DFT results

r2SCAN+rVV10 gives interstitial Cu (Cu_i) in CdI2-type hafnium disulfide a nearest-neighbour Cu–S distance, charge state +1 of 2.25 angstrom.